We ran r2SCAN meta-GGA on Cu4InSc [F-43m, cubic] and found that its a is 7.014 Å, its crystal density is 7.968 g cm⁻³ and its mean NN distance is 2.621 Å.
When BeCd3S4 [P-43m, cubic] is calculated with r2SCAN meta-GGA, the a is 5.615 Å, the crystal density is 4.450 g cm⁻³, the mean NN distance is 2.298 Å and the average distance between Cd and its 4 nearest neighbours is 2.537 Å.
We ran r2SCAN meta-GGA on CsNO3 [Pmmn, orthorhombic] (-1% biaxial strain in the (100) plane) and found that its a is 5.631 Å, its lattice parameter b is 6.110 Å, its cell length c is 5.035 Å, its crystal density is 3.737 g cm⁻³, its mean NN distance is 1.629 Å and its minimum first-shell coordination distance d_min of N is 1.254 Å. When unstrained CsNO3 (hexagonal, P31) is measured, the density is 3.687 g/cm³.
We ran r2SCAN meta-GGA on NiCo2SiGe [P-6m2] (at 6 GPa) and found that its a is 3.721 Å, its cell length c is 4.869 Å, its crystal density is 7.887 g cm⁻³, its mean NN distance is 2.308 Å, its minimum first-shell coordination distance d_min of Ge is 2.435 Å and its largest Ge–ligand distance in the first coordination shell is 2.462 Å.
We ran r2SCAN meta-GGA on monoclinic Cu2S3Si [Cc, monoclinic] and found that its a is 6.307 Å, its lattice parameter b is 11.10 Å, its cell length c is 6.289 Å, its crystal density is 3.993 g cm⁻³, its mean NN distance is 2.177 Å and its conventional unit-cell parameter β is 108.3 deg. Measurements on Cu2S3Si (Cc) find a = 5.29, c = 10.156 Å (low-temperature form, 298 K, on the paper's own axes) and a density of 3.9 g/cm³ (monoclinic, low-temperature modification, experimental density).
When In6PSb5 [C222] (at 0.5 GPa) is calculated with r2SCAN meta-GGA, the a is 6.424 Å, the lattice parameter b is 19.24 Å, the cell length c is 6.426 Å, the crystal density is 5.555 g cm⁻³, the mean NN distance is 2.725 Å and the minimum first-shell coordination distance d_min of In is 2.604 Å.
When SnSi5 [P3m1] is calculated with r2SCAN meta-GGA, the a is 3.976 Å, the cell length c is 9.780 Å, the crystal density is 3.214 g cm⁻³, the mean NN distance is 2.386 Å, the minimum first-shell coordination distance d_min of Si is 2.340 Å and the largest Si–ligand distance in the first coordination shell is 2.596 Å.
We ran r2SCAN meta-GGA on Sc3HfSn2C2 [P3m1] and found that its a is 3.363 Å, its cell length c is 14.68 Å, its crystal density is 6.639 g cm⁻³ and its mean NN distance is 2.490 Å.
We ran HSE06 hybrid DFT on Bi2S3 [R-3c, rhombohedral] (-0.8% uniaxial strain along [0001]) and found that its a is 7.251 Å, its cell length c is 18.38 Å, its crystal density is 6.120 g cm⁻³, its mean NN distance is 2.740 Å, its minimum first-shell coordination distance d_min of Bi is 2.740 Å and its largest Bi–ligand distance in the first coordination shell is 2.901 Å. As measured, unstrained Bi2S3 (bismuthinite, Pnma) has a density of 6.81 g/cm³ (calculated from cell, X-ray).
We ran r2SCAN+rVV10 on BiIn2SbTe6 [Pm] and found that its a is 7.437 Å, its lattice parameter b is 4.303 Å, its cell length c is 10.52 Å, its crystal density is 6.737 g cm⁻³, its mean NN distance is 2.966 Å and its conventional unit-cell parameter β is 103.9 deg.
We ran r2SCAN meta-GGA on zircon-type LuO4P (at 6 GPa) and found that its a is 6.703 Å, its cell length c is 5.915 Å, its crystal density is 6.747 g cm⁻³, its mean NN distance is 1.647 Å and its average distance from the P site to its 4 nearest neighbors is 1.532 Å. In the lab, LuO4P (I41/amd) at ambient pressure shows a density of 6.53 g/cm³. In the lab, LuO4P (xenotime, I41/amd) at ambient pressure shows a = 6.783, c = 5.947 Å.
We ran DFT (PBEsol) on Zn4SSe2Te [I-4] and found that its a is 5.677 Å, its cell length c is 11.32 Å, its crystal density is 5.271 g cm⁻³, its mean NN distance is 2.404 Å and its average distance between Zn and its 4 nearest neighbours is 2.459 Å.